Simulation summary

r²SCAN predicts that Te on the Br site (next to 1 Fe) in FeCs3Br5 (I4/mcm, No. 140) (1 out of 20) (remark: doubtful) has a calculated maximum bandgap in the neighbourhood of the Fermi energy of 0.950 eV.